monoclinic Nb2PaNa3N6 (C2/m)
functional: HSE06
calculated least direct gap: 2.40 eV
calculated band gap with spin-orbit coupling: 2.25 eV
calculated least direct gap with spin-orbit coupling: 2.38 eV

AgAuS3 (P21/c)
functional: r²SCAN
r2SCAN gap without the coupling: 1.02 eV

RbTl(SO4)2 (R32)
functional: r²SCAN
electrons per atom (filled shells, Rb 4p): 6.0
band centre from the valence band top (filled shells, Rb 4p): -7.85 eV
electrons per atom (filled shells, Tl 6s): 0.7
band centre from the valence band top (filled shells, Tl 6s): -6.55 eV
electrons per atom (filled shells, Tl 6p): 0.7
band centre from the valence band top (filled shells, Tl 6p): -5.52 eV

orthorhombic MoTi8Sb2 (Immm)
functional: r²SCAN
resistivity times mean free path along worst axis: 60.6 ×10⁻¹⁶ Ω m²

YAgCr2O8 (I-4)
functional: r²SCAN
electron density of states mass: 2.7 m_e
effective density of conduction states at 300 K: 1.1e+20 per cm³
distance to the next conduction band: 0.32 eV
hole mass: 6.9 m_e
hole density of states mass: 16 m_e
effective density of valence states at 300 K: 1.5e+21 per cm³

hexagonal Cu2Pd3Ba (P6/mmm)
functional: r²SCAN
elastic constant (C11): 155 GPa
elastic constant (C12): 71.3 GPa
elastic constant (C13): 77.9 GPa
elastic constant (C33): 190 GPa
elastic constant (C44): 47.5 GPa

PuFe2Si2 (C2/m)
functional: r²SCAN
largest spin moment within a sphere: 4.78 μB

trigonal SrSiTeO6 (P-31c)
functional: r²SCAN
field gradient Vzz (Sr): -7.21 ×10²¹ V/m²
field gradient's asymmetry (Sr): 0.00
quadrupole coupling size (Sr): 53.2 MHz
highest NQR line (Sr): 8.86 MHz
field gradient Vzz (Si): 0.147 ×10²¹ V/m²
field gradient's asymmetry (Si): 0.00

ludwigite-type Ni2AlO5B
functional: r2SCAN+U
volume: 9 Å³/atom

monoclinic H2Cl6Se (C2/c)
functional: r2SCAN + SOC
valence spin splitting: 0.00 meV
valence spin splitting coefficient α: 0.00 eV Å
conduction spin splitting: 0.00 meV
conduction spin splitting coefficient α: 0.00 eV Å

trigonal Bi2RhNi (P-3m1)
functional: r²SCAN
plasma frequency: 6.05 eV
rms Fermi velocity: 6.92 ×10⁵ m/s
resistivity times mean free path: 9.86 ×10⁻¹⁶ Ω m²
lowest plasma frequency: 4.98 eV
highest plasma frequency: 6.51 eV
resistivity times mean free path along best axis: 8.52 ×10⁻¹⁶ Ω m²

hexagonal Sn2Ca6P (P-62m)
functional: r²SCAN
energy of formation: -0.8 eV/atom